Calculated properties

We ran r2SCAN with HSE06 band edges on the 6H-SiC(0001)/Sc₃In interface (remark: this method failed its lab check) and found that its Φ_Bn is 0.86 eV and its Φ_Bp is 2.05 eV.

We ran HSE06 + spin-orbit coupling on a GaAs₁₋ₓSbₓ (x = 0.4375)/InₓAl₁₋ₓAs (x = 0.1875) heterostructure, pseudomorphic on InP(110) and found that its conduction band discontinuity ΔE_c (positive if higher in In₀.₁₈₇₅Al₀.₈₁₂₅As) is 0.400 eV, its valence band discontinuity ΔE_v (positive if higher in GaAs₀.₅₆₂₅Sb₀.₄₃₇₅) is 0.732 eV, its theoretical band gap E_g of GaAs₀.₅₆₂₅Sb₀.₄₃₇₅ is 0.653 eV and its theoretical band gap E_g of In₀.₁₈₇₅Al₀.₈₁₂₅As is 1.784 eV.

We ran r2SCAN+rVV10 with HSE06 band edges on P21/c As2Se3(010) on Imma Zn2SnO4(010) [spinel (110)] and found that its valence band discontinuity ΔE_v (positive if higher in As₂Se₃) is 1.64 eV and its conduction band discontinuity ΔE_c (positive if higher in As₂Se₃) is 0.79 eV.

When PtAl2 on In2AsP(001) is calculated with r²SCAN, the interfacial energy per unit area (γ_int) is 0.89 J m-2.